- ordered WS1.25Se0.75 (P3m1, no. 156): PBE+D3(BJ) atomic volume 18 A^3/atom
- Al2 B4 N5 P1 (P3m1, no. 156): PBE+D3(BJ) enthalpy of formation -0.6 eV/atom
- Pt: PBEsol lattice parameter a 3.916 Å, calculated density 21.57 g/cm3, average nearest-neighbor distance ⟨d_NN⟩ 2.769 Å; vs experiment: a = 3.923 Å (cubic, 300 K), density 21.4 g/cm³ (cubic)
- As1 Se3 Tl3 (R3m, no. 160), 2 GPa: GW (G₀W₀@PBE) calculated minimum direct band gap 0.771 eV; vs experiment: As1 Se3 Tl3 (R3m) at ambient pressure: band gap 1.3 eV